Ba2MgRh (No. 160) | SG4 | formation energy -0.12 eV/atom
Ta3Mo (No. 71) | SevenNet-0 (machine-learned potential) | formation energy -0.17 eV/atom